Computed values

Zr₄AuC₂As (P6̄m2, No. 187) by r2SCAN -> reflectivity (450 nm) 44 %, reflectivity (550 nm) 39 %, reflectivity (633 nm) 27 %, reflectivity (650 nm) 28 %
Au2B2Se3S (C2) by r2SCAN -> convex hull distance ΔE_hull 235 meV per atom, E_coh per atom 3.73 eV atom⁻¹, ρ_calc 7.84 g cm⁻³, energy of formation including the spin-orbit interaction 0.001 eV atom⁻¹